Computed values

| formula | space group | method | result |
|---|---|---|---|
| CuMnAs | Pnma, orthorhombic | DFT (r2SCAN) | net moment 0.00 μB per atom |
| TaPaTl2O8 | Cmmm, orthorhombic | r²SCAN shifted to the HSE06 gap | onset of direct absorption at 1 per μm 3.71 eV; calculated onset above band gap 0.66 eV; onset of direct absorption at 10 per μm 4.44 eV; direct absorption at 589 nm 0.00 per μm; efficiency of an ideal solar cell 0.5 μm thick by direct absorption 0.9 % |
| FeZrSi | P4/nmm, tetragonal | DFT (r2SCAN) | mean Bader charge (Zr) 1.39 e; mean Bader charge (Fe) -0.01 e; mean Bader charge (Si) -1.39 e |
| La3ZnN | Pm-3m | r²SCAN+rVV10 | electrons per atom (filled shells, N 2p) 3.9; band centre from the Fermi level (filled shells, N 2p) -2.97 eV |